Simulation summary

When hexagonal TiZrN2 (P-6m2, No. 187) is calculated with r2SCAN+SOC (remark: doubtful), the mean Fermi speed is 4.171 10⁵ m/s.

We ran SevenNet-l3i5 (machine-learned potential) on body-centered cubic palladium and found that its energy difference ΔE with respect to the I4/mmm phase is 5.32 meV per atom.

We ran PBEsol on tetragonal Sr2ZrSnO6 (P4/m, No. 83) (+2% biaxial strain in the (001) plane) and found that its volume per atom is 13.9 Å³/atom.

We ran LDA on Pb3ZrTi2O9 (Pmm2) (-1.5% biaxial strain in the (100) plane) and found that its calculated band gap E_g is 1.88 eV.

When Ti2ZrMoC4 (C2/m) (+1.5% biaxial strain in the (001) plane) is calculated with PET-OMat-S (machine-learned potential), the strain energy per atom is 7.986 meV per atom and the mean in-plane stress (negative in compression) is 7.672 GPa.

We ran PBE on rhombohedral PbSiO3 (lead metasilicate) (R32, No. 155) and found that its avg. NN distance r_NN is 1.965 angstrom, its lattice constant a is 5.575 angstrom, its lattice constant c is 13.46 angstrom and its avg. NN distance at the Si site (6 neighbors) is 1.881 angstrom.

When monoclinic Zr4Nb2CN5 (Pm, No. 6) is calculated with SevenNet-l3i5 (machine-learned potential), the volume per atom is 12.0 Å³/atom.

We ran PBEsol+D3(BJ) on rhombohedral InAlPAs (R3m, No. 160) (+3% biaxial strain in the (0001) plane, other dimensions held) and found that its strain energy per atom is 21.35 meV per atom and its mean in-plane stress (negative in compression) is 4.605 GPa.